First-principles data

Crystal	Symmetry	Case	Method	Remark	Energy of formation [eV/atom]	lab value
CrIr4	I4/m	-	MACE-MPA-0 (machine-learned potential)	-	-0.1	-
CdZn2STe2	C222	-	r2SCAN+SOC	doubtful: it includes the strain energy of another functional's geometry	-0.5	-
Cr2FeGa	F-43m	-	mBEEF	doubtful	0.0	-
LaAlB2O6	R-3	-	r2SCAN meta-GGA	-	-3.2	-
MgCdHg2Se4	R3m	R3m atomic arrangement with 10% mixed pairs	SevenNet-0+D3(BJ) (machine-learned potential)	-	-0.5	-
YPb2	Cmcm	-	HSE06 hybrid DFT	doubtful: it includes the strain energy of another functional's geometry	-0.5	YPb2 (phase not stated): formation enthalpy = -111.7 kJ/mol, or -0.3859 eV/atom (direct isoperibol calorimetry)
MgPb2ZnTe4	P3m1	-	PET-OMAD-S (machine-learned potential)	-	-0.3	-
CaPdO3	P63mc	-	MACE-MPA-0 (machine-learned potential)	-	-1.4	-
InGaAl8As4Sb6	Pm	-	DFT (PBEsol)	-	-0.2	-
Na3VSSe3	R3m	-	PET-OMat-S+D3(BJ) (machine-learned potential)	-	-0.8	-
Sc3Cu2Hg	P4/mmm	-	HSE06 hybrid DFT	-	-0.4	-
Ga6Te2Se3S	P3m1	-	r2SCAN+D3(BJ)	-	-0.6	-